Computed values

Ag2P2O7 (C2/m) was studied in r2SCAN and HSE06, where its max. polar LO freq. equals 1233 cm-1.

cubic SnCa2 (Fm-3m) was studied in r²SCAN, where its max. polar LO freq. equals 182 cm-1.

IrSnGaS2 (Cm) was studied in r²SCAN, where its max. polar LO freq. equals 360 cm-1.

AgTa2F12 (P-1) was studied in r2SCAN+rVV10 and HSE06, where its max. polar LO freq. equals 740 cm-1.